| Crystal | Symmetry | System | lab value | Functional | Remark | Result |
|---|---|---|---|---|---|---|
| orthorhombic Fe₂CoAs₃ | Cmc2₁ | - | - | r²SCAN | - | atomic volume 14.2 A^3/atom |
| tetragonal KCuBr₂Cl | I4/mcm | - | - | r2SCAN+rVV10 | - | theoretical band-gap energy 0.00 eV |
| orthorhombic BaSi₂O₂N₂ | Cmc2₁ | - | - | r²SCAN | - | net magnetization 0.00 Bohr magnetons per atom |
| NaRhS2 | P-3m1 | - | - | r2SCAN+rVV10 | - | formation energy -0.96 eV atom⁻¹ |
| thortveitite-type Mg₂As₂O₇ | - | - | density = 3.982 g/cm³ (thortveitite type, directly measured density) | HSE06 | - | theoretical smallest direct band-gap energy Eg,dir 5.58 eV; ρ_calc 3.96 g/cc; formation energy ΔEcp relative to the most competing phases -4 meV atom⁻¹ |
| rhombohedral Ca₄VO₅ | R3̄m | transition: Néel | - | r2SCAN+U fit to orders, mean field | - | mean-field Néel temperature T_N from energy mapping 710 K |
| CaZrAsN | P4/nmm | - | - | mBJ | - | theoretical Eg^dir − Eg (mBJ) 0.00 eV |
| monoclinic NiBO₃ | C2/c | - | - | r2SCAN+rVV10 | - | ρ_calc 5.08 g/cc; formation energy ΔEcp relative to the most competing phases 50 meV atom⁻¹; cohesion energy 5.75 eV atom⁻¹; total density of states (TDOS) at EF 0.26 per eV per atom |
| orthorhombic NaNbO₃ | Fddd | - | NaNbO3 (orthorhombic, Pbcm): formation enthalpy = -1287 kJ/mol (298 K) | r²SCAN | - | formation energy -2.67 eV atom⁻¹ |
| monoclinic Ra₃(O₂)F₄ | P2₁/c | - | - | r2SCAN+rVV10 | - | atomic volume 20.3 A^3/atom |
| triclinic Ba₂PbSn₂S₅ | P1̄ | - | - | r2SCAN+rVV10 | - | atomic volume 27.4 A^3/atom |
| BiRhTe | P213 | - | BiRhTe (pyrite type): density = 10.61 g/cm³ (298 K, X-ray density) | r2SCAN+D4 | - | ρ_calc 10.43 g/cc; formation energy ΔEcp relative to the most competing phases -81 meV atom⁻¹ |
| MgNi2Ga | Fm-3m | - | - | PBE | - | G 38 GPa; modulus of elasticity in tension 104 GPa |
| cubic Dy₅Rh₆Sn₁₈ | F4̄3m | - | - | r²SCAN | 4f moments left out | net magnetization 0.00 Bohr magnetons per atom |
| cubic CrAsS | P2₁3 | - | - | r²SCAN | - | atomic volume 17.6 A^3/atom |
| hexagonal Au₂CuSn | P6₃/mmc | - | - | r²SCAN | - | bulk modulus B0 109 GPa |